DFT results

[r2SCAN meta-GGA] Al2MgPdPt2Zr3 (110) (Amm2), 6.9 Å film: ⟨d_NN⟩ = 2.607 angstrom, vertical distance between the film's topmost and bottommost nuclei = 6.297 angstrom, minimum interatomic distance = 2.462 angstrom
[r2SCAN meta-GGA] Zr4Al intermetallic (I4/m), (001) facet, 4.2 Å film: ⟨d_NN⟩ = 2.864 angstrom, vertical distance between the film's topmost and bottommost nuclei = 2.105 angstrom, minimum interatomic distance = 2.856 angstrom
[r2SCAN meta-GGA] platinum germanide Pt5Ge2 (C2/c), (001) facet, 11.1 Å film: ⟨d_NN⟩ = 2.425 angstrom, vertical distance between the film's topmost and bottommost nuclei = 9.961 angstrom, minimum interatomic distance = 2.376 angstrom
[DFT (PBEsol)] D019 Co3Ti (10-10), 8.7 Å film: ⟨d_NN⟩ = 2.407 angstrom, vertical distance between the film's topmost and bottommost nuclei = 7.082 angstrom, minimum interatomic distance = 2.351 angstrom
[DFT (PBEsol)] GeHgS, (11-20) surface slab, about 9 Å thick, with Sn for the outermost Ge: ⟨d_NN⟩ = 2.526 angstrom, thickness d from the bottommost to the topmost atom = 7.718 angstrom, distance from a substituted site to the nearest host atom in the film = 2.513 angstrom
[DFT (PBEsol)] Ir6NiGa5 intermetallic, (001) surface slab, about 13 Å thick ({110} on the underlying cubic axes), with Cd for the outermost Ga: ⟨d_NN⟩ = 2.534 angstrom, thickness d from the bottommost to the topmost atom = 11.93 angstrom, distance from a substituted site to the nearest host atom in the film = 2.759 angstrom
[r2SCAN meta-GGA] sodium copper sulfide NaCu4S4 (P-3m1), (11-20) facet, 7.5 Å film: ⟨d_NN⟩ = 2.248 angstrom, vertical distance between the film's topmost and bottommost nuclei = 6.240 angstrom, minimum interatomic distance = 2.061 angstrom
[HSE06 hybrid DFT] gallium aluminum nitride GaAl4N5 (I4/m), (110) facet, 9.1 Å film: ⟨d_NN⟩ = 1.893 angstrom, vertical distance between the film's topmost and bottommost nuclei = 9.047 angstrom, minimum interatomic distance = 1.845 angstrom
[HSE06 hybrid DFT] cadmium zinc selenide Cd2ZnSe3 (P3m1), (11-20) facet, 4.2 Å film: ⟨d_NN⟩ = 2.483 angstrom, vertical distance between the film's topmost and bottommost nuclei = 2.667 angstrom, minimum interatomic distance = 2.383 angstrom
[r2SCAN meta-GGA] BrIPb (010) (Pnma), 11.2 Å film: ⟨d_NN⟩ = 2.969 angstrom, vertical distance between the film's topmost and bottommost nuclei = 11.42 angstrom, minimum interatomic distance = 2.735 angstrom
[r2SCAN meta-GGA] Zr6GeBi2 (P-62m), (10-10) surface, 6.6 Å film: ⟨d_NN⟩ = 2.821 angstrom, vertical distance between the film's topmost and bottommost nuclei = 4.689 angstrom, minimum interatomic distance = 2.731 angstrom
[r2SCAN meta-GGA] lanthanum palladium silicide LaPdSi (P63/mmc), (11-20) facet, 4.2 Å film: ⟨d_NN⟩ = 2.588 angstrom, vertical distance between the film's topmost and bottommost nuclei = 1.989 angstrom, minimum interatomic distance = 2.355 angstrom